[DFT-r2SCAN] amorphous InGaZnO4 (cooled at 3 K/ps), O atom (bonded to 2 Ga and 1 Zn; 2.97 Å from the defect) at an O vacancy holding two H (charge 0; as two H on metals; the missing O was bonded to 2 In and 1 Ga; nearest metals Ga at 1.9 Å, In at 2.0 Å, In at 2.5 Å, Zn at 3.1 Å and Ga at 3.4 Å) (remark: such values missed their lab check; a learned potential made the glass): ¹⁷O quadrupole coupling C_Q (eQV_zz/h) = 4.89 MHz, asymmetry parameter of the nuclear quadrupole interaction = 0.38